AgAl (space group R-3m), (11-20) surface, 10.2 Å film by optB88-vdW → electronic density of states near the Fermi level (within about 0.2 eV) 0.406 states/eV per atom
HfWO4 (space group Cmmm, no. 65), (010)-oriented surface, 10.4 Å film by WC → electronic density of states near the Fermi level (within about 0.2 eV) 0.626 states/eV per atom
bcc wolfram, (111)-oriented surface, 22.8 Å film by r2SCAN+rVV10 → electronic density of states near the Fermi level (within about 0.2 eV) 0.402 states/eV per atom
ThCr2Si2-type BaRu2As2 (space group I4/mmm, no. 139) by r2SCAN meta-GGA → electronic density of states near the Fermi level (within about 0.2 eV) 0.348 states/eV per atom
tetragonal tin monophosphide, (100)-oriented surface, 7.7 Å film by GGA-PBE (remark: doubtful) → electronic density of states near the Fermi level (within about 0.2 eV) 0.387 states/eV per atom
face-centered cubic palladium, (001)-oriented surface, 9.8 Å film by GGA-PBEsol → electronic density of states near the Fermi level (within about 0.2 eV) 2.207 states/eV per atom
ScNbC2 (space group R-3m, no. 166), (11-20)-oriented surface, 9.5 Å film by GGA-PBEsol → electronic density of states near the Fermi level (within about 0.2 eV) 0.296 states/eV per atom
HfTi2C3 (space group P-3m1, no. 164), (10-10)-oriented surface, 8.2 Å film by GGA-PBE → electronic density of states near the Fermi level (within about 0.2 eV) 0.612 states/eV per atom
MoPt2, (001)-cut slab, about 12 Å thick, with Ag for the outermost Pt by DFT-LDA → electronic density of states near the Fermi level (within about 0.2 eV) 0.730 states/eV per atom
Ca2Au2Pb (space group P4/mbm, no. 127), (100)-oriented surface, 4.0 Å film by WC (remark: doubtful) → electronic density of states near the Fermi level (within about 0.2 eV) 0.601 states/eV per atom
Ni2PAs (space group P-6m2, no. 187), (11-20)-oriented surface, 3.5 Å film by r2SCAN meta-GGA → electronic density of states near the Fermi level (within about 0.2 eV) 0.492 states/eV per atom
molybdenum diphosphide (space group Cmc21, no. 36), (010)-oriented surface, 11.2 Å film by revPBE → electronic density of states near the Fermi level (within about 0.2 eV) 0.253 states/eV per atom
tetragonal BaNi2As2 (space group I4/mmm, no. 139), (100)-oriented surface, 6.2 Å film by GGA-PBE → electronic density of states near the Fermi level (within about 0.2 eV) 0.778 states/eV per atom
Fe2Pt3Ni (space group P2/m), (001) surface, 19.8 Å film by GGA-PBE → electronic density of states near the Fermi level (within about 0.2 eV) 1.028 states/eV per atom, electron spin polarization in an energy window around E_F -58.55 %, maximum atom-resolved spin moment 3.123 Bohr magnetons
Ni3Bi4 (space group C2/m, no. 12), (001)-oriented surface, 11.1 Å film by DFT-LDA → electronic density of states near the Fermi level (within about 0.2 eV) 0.591 states/eV per atom
Li2PtSb (space group F-43m, no. 216), (110)-oriented surface, 9.0 Å film by GGA-PBE → electronic density of states near the Fermi level (within about 0.2 eV) 0.307 states/eV per atom
NiFe (space group C2/m, no. 12), (100)-oriented surface, 8.1 Å film by GGA-PBEsol → electronic density of states near the Fermi level (within about 0.2 eV) 1.000 states/eV per atom, electron spin polarization in an energy window around E_F -65.30 %, maximum atom-resolved spin moment 2.734 Bohr magnetons
PtSn, (10-10) film, about 7 Å thick, with Ge for the outermost Sn by optB88-vdW → electronic density of states near the Fermi level (within about 0.2 eV) 0.553 states/eV per atom
B2 CoGa (space group Pm-3m), (110) surface, 6.1 Å film by GGA-PBEsol → electronic density of states near the Fermi level (within about 0.2 eV) 1.016 states/eV per atom
manganese monoxide, (001)-cut slab, about 11 Å thick, with Fe for the outermost Mn by PW91 → electronic density of states near the Fermi level (within about 0.2 eV) 0.784 states/eV per atom, electron spin polarization in an energy window around E_F -14.62 %, maximum atom-resolved spin moment 4.163 Bohr magnetons
MnAu4 (space group I4/m, no. 87), (110)-oriented surface, 9.1 Å film by GGA-PBEsol → electronic density of states near the Fermi level (within about 0.2 eV) 0.374 states/eV per atom, electron spin polarization in an energy window around E_F -24.69 %
Re2AlB2 (space group Cmmm, no. 65), (110)-oriented surface, 8.8 Å film by r2SCAN meta-GGA → electronic density of states near the Fermi level (within about 0.2 eV) 0.535 states/eV per atom
B2 MgAu (space group Pm-3m, no. 221), (110)-oriented surface, 6.9 Å film by PBE+D3 → electronic density of states near the Fermi level (within about 0.2 eV) 0.406 states/eV per atom
Sb3GaSe4Te2 (space group Cm, no. 8) by rev-vdW-DF2 → electronic density of states near the Fermi level (within about 0.2 eV) 0.080 states/eV per atom